Simulation summary

Task: estimate the r²SCAN result for Ni2AgSn (Ama2).
Answer: volume 14.5 Å³/atom

Q: What does HSE06 give for K4InBr5 (I4/m)?
A: The volume is 37.2 Å³/atom.

Q: What does SevenNet-l3i5 (machine-learned potential) give for ordered TiIrSi0.25Ge0.75 (Pm)?
A: The volume is 15.4 Å³/atom.

Q: What does PBEsol give for KCaBrI2 (P21/m)?
A: The volume is 40.0 Å³/atom.

Q: What does CHGNet 0.3.0 (machine-learned potential) give for NpB12 (Fm-3m)?
A: The volume is 7.8 Å³/atom.

Task: estimate the PBEsol result for In2Ga2Se3S (Fmm2).
Answer: volume 24.0 Å³/atom

Q: What does PBEsol give for NbVC (C2/m)?
A: The volume is 12.4 Å³/atom.

Q: What does r2SCAN+D3(BJ) give for Rb2LiRhH6 (P-3m1)?
A: The volume is 14.5 Å³/atom.